{"compound": "amorphous Ga-Zn-O with Ga:Zn = 5:1", "system": "17 O atoms (those within 4 Å of the defect) at an O vacancy with one H 2.9 Å away (charge -1; as H on metal; the missing O was bonded to 3 Ga; the metals nearest to the vacant site are Ga at 1.5 Å, Ga at 1.6 Å, Ga at 2.1 Å, Ga at 3.1 Å and Ga at 3.5 Å)", "method": "r2SCAN", "remark": "not checked against measurements; a learned potential made the glass; metals trap two of the electrons; without the cell's charged background, about 0.2 eV higher per unit of positive charge", "average initial-state O 1s core-level binding energy shift relative to the same atoms in the defect-free structure [eV]": -0.17}
{"compound": "wurtzite Al0.67Sc0.33N co-doped with Mg (2.08% of cation sites) and Si (2.08% of cation sites)", "system": "relaxed lattice parameters and positions (zero stress), one Al30Sc16SiMgN48 SQS, no configurational averaging", "method": "r2SCAN+rVV10", "Q_Bader(Al), mean [e]": 2.49, "Q_Bader(Sc), mean [e]": 1.88, "Q_Bader(Mg), mean [e]": 1.69, "Q_Bader(Si), mean [e]": 3.12, "Q_Bader(N), mean [e]": -2.29}
{"compound": "titanium nitride (TiN)", "space_group": "#225", "system": "ordered substitutional alloy with Mo occupying 1/8 of the Ti sites, neutral Ti7MoN8 cell of symmetry Fm-3m", "method": "r2SCAN", "remark": "good to about 1 Å³", "volume change per Mo atom relative to the pure host [Å³]": 1.1}
{"compound": "reaction Co(acac)2* → Co(CH3C(O)CHC(CH2)O)(acac)* + H* on Si-terminated CoSi2(111) precovered with 4.7 I per nm²", "system": "1.49 nm² cell, acac: acetylacetonate", "method": "optB88-vdW//rev-vdW-DF2", "remark": "the same calculation in rev-vdW-DF2 missed its lab check on clean surfaces' barriers; the layer rearranges into a higher form than its reference, and a lower one may exist; it binds differently on the clean surface", "ΔΔE_TS (covered − clean, each vs. gas phase) [eV]": 1.16}